DFT results

orthorhombic Ga3AlAsSb3 (Pmm2, No. 25), +2.4% equibiaxial strain in (100), other strain components zero by GGA-PBEsol → lowest zone-center optical phonon frequency (negative if imaginary) 53.59 cm⁻¹
hexagonal CsLuO2 (P63/mmc, No. 194) by HSE → lowest zone-center optical phonon frequency (negative if imaginary) 33.55 cm⁻¹
YLaInSn (F-43m), on the lattice of CaLaInSn by r²SCAN → lowest zone-center optical phonon frequency (negative if imaginary) 99.28 cm⁻¹
Ni3CuAl2 (P3m1) by GGA-PBEsol → lowest zone-center optical phonon frequency (negative if imaginary) 65.17 cm⁻¹
hexagonal MgAu5 (P-62m, No. 189) by GGA-PBEsol → lowest zone-center optical phonon frequency (negative if imaginary) 54.87 cm⁻¹
rhombohedral Cd4ZnS5 (R3m, No. 160) by GGA-PBEsol → lowest zone-center optical phonon frequency (negative if imaginary) 30.04 cm⁻¹
rhombohedral Sn3Si3N8 (R-3m, No. 166) by MACE-MPA-0 (machine-learned potential) → lowest zone-center optical phonon frequency (negative if imaginary) 136.5 cm⁻¹
tetragonal Cd4SbAsBr2 (I-4, No. 82) by PET-OMat-S (machine-learned potential) → lowest zone-center optical phonon frequency (negative if imaginary) 17.11 cm⁻¹
rhombohedral In4AlP2As3 (R3m, No. 160) by r²SCAN → lowest zone-center optical phonon frequency (negative if imaginary) 35.30 cm⁻¹, average lattice thermal conductivity at 300 K 21.93 W/(m·K), lattice contribution to the thermal conductivity normal to the c axis at 300 K 24.91 W/(m·K), Tr(κL)/3 at 300 K with zero isotopic mass variance 21.98 W/(m·K)
tetragonal Na2GaF5 (P4/mmm, No. 123) by r²SCAN → lowest zone-center optical phonon frequency (negative if imaginary) -118.0 cm⁻¹, average ε∞ 1.820, direction-averaged n(0) 1.349, extraordinary minus ordinary refractive index 0.023
KOsF6 (R-3) by r²SCAN → lowest zone-center optical phonon frequency (negative if imaginary) 80.30 cm⁻¹
hexagonal Sc3Y2GaN6 (P-6m2, No. 187) by r2SCAN+D3(BJ) → lowest zone-center optical phonon frequency (negative if imaginary) 36.45 cm⁻¹, average ε∞ 6.679, direction-averaged n(0) 2.584